Calculated properties

According to DFT (PBEsol), a single C adatom on the Rh(111) surface (remark: the same calculation in r2SCAN+rVV10 missed its lab check on barriers) has a ΔE_hop, easy direction of 0.738 eV.

At the harmonic transition-state theory on r2SCAN+rVV10//rev-vdW-DF2 level, dissociation of adsorbed Ti(C6H6)2 into adsorbed Ti(C6H6) and C6H6 on the Si-terminated (111) surface of C54 TiSi2 carrying 8.8 Cl atoms per nm² (A = 1.82 nm²) (remark: the same calculation in rev-vdW-DF2 missed its lab check on clean surfaces' barriers; the layer has a lower arrangement that the search missed; the barrier may be far too high, as the path may not begin at the reactant's lowest pose; the surface itself rearranges; the layer rearranges into a higher form than its reference, and a lower one may exist; may include a further rebuilding of the surface; any barrier to entering the layer is left out; DFT didn't follow the whole path; may be too fast, as any rise to the separated fragments isn't counted) shows a log10 of the reactive sticking probability at 300 °C, assuming no blocking by the layer of 0.0.

At the ωB97M-V/SMD//B3LYP-D4 level, HF2⁻-induced cleavage of the Sn-O bond in the Sn(CH3)2(OH)-OSn(OH)2CH3 cluster model of a tin-oxo resist, in aqueous solution (1 M etchant, 3 more waters treated explicitly, bond from the metal to the incoming group forms first) (remark: this method missed its lab check; the change with temperature is unreliable; the metal has fewer neighbors than in many solids, so may react far more easily than its film; the metal may hold too few waters; ωB97M-V's barriers on metals are below measured ones; forms with a further bridge, which can be much lower, were left out) shows an overall free-energy barrier ΔG‡ (80 °C, largest climb from the reactants or any earlier minimum) of 44.9 kJ/mol and a log10 of the Eyring rate constant per bond (s⁻¹) at 80 °C and 1 M etchant of 6.2.

According to hybrid DFT (HSE06), an N dangling bond (backed by two Si and one Ga) with added F near the interface of Si3N4 on the polar faces of Al0.25Ga0.75N (1.3 Å into the amorphous Si3N4 from interface 1, the metal face, (0001), of Al0.25Ga0.75N against Si3N4) (remark: one site in one model; the passivant also bonds to other atoms) has a net spin magnetic moment in charge state 0 of 0.00 μ_B, a nearest-neighbor distance of the F atom, to N, charge state 0 of 1.423 angstrom and an intrinsic atomic orbital charge, F atom, q = 0 of -0.15 e.

According to PBEsol ΔSCF on r2SCAN+rVV10 geometries, a C atom (in CH3; bonded to 3 H, and to Ir of the surface) of the adsorbed product of the step AlMe2(OiPr) → AlMe(OiPr)* + Me* on clean (111) surface of iridium (surface coverage 0.98 nm⁻²) (remark: its lab check passed, but had no case like this; the product may have lower forms) has a C 1s binding energy (referenced to the Fermi level, calibrated to one measured line) of 282.82 eV.

At the r2SCAN-D4/SMD//B3LYP-D4 level, the aqueous-phase reaction SiF3-Si(SiH3)(GeH3)2 + H2O (Si–Si cleavage, SiGe cluster model) (in neat water with 3 additional explicit waters, associative route) (remark: this method missed its lab check) shows a free energy of the pre-reaction complex with respect to the isolated reactants at 25 °C of 24.2 kJ/mol, a first transition-state free energy with respect to infinitely separated reactants (silicon–oxygen bond formation and hydrogen transfer, 25 °C) of 54.6 kJ/mol, a Gibbs free energy change for forming the intermediate adduct from the separated reactants at 25 °C of 3.2 kJ/mol, a TS2 free energy relative to the sum of the isolated reactants (Si-Si breaking, transfer of 2 H, T = 25 °C) of 66.4 kJ/mol and a G(product complex) − G(separated reactants) at 25 °C of -77.5 kJ/mol.

According to rev-vdW-DF2, the dissociation of adsorbed RhF6 into adsorbed RhF5 and adsorbed F on the Si-terminated (011) surface of MnP-type RhSi (b < a < c setting) precovered with 7.6 Cl per nm² (A = 1.58 nm²) (remark: this method missed its lab check on clean surfaces' barriers; the layer rearranges into a higher form than its reference, and a lower one may exist; an adsorbed state may be short-lived; it may split as it lands) has a forward activation barrier from the adsorbed reactant of 0.24 eV.

At the r2SCAN on HSE06 geometries level, a nearest-neighbor Al(Zr)–Ta(Zr) pair in monoclinic zirconium(IV) oxide (space group P21/c, #14) (charge -1, spin 1/2, about C1 symmetry, nucleus: O with 1 Al at 2.08 Å, 2 Zr at 2.15 to 2.46 Å and 1 Ta at 2.23 Å, 2.23 Å from the atom with the most spin) (remark: in a test radical the isotropic part was over 25% off the all-electron value) shows a ¹⁷O A_iso of -3.47 MHz and a uniaxial hyperfine constant b of the oxygen-17 nucleus (A∥ = a + 2b) of -3.45 MHz.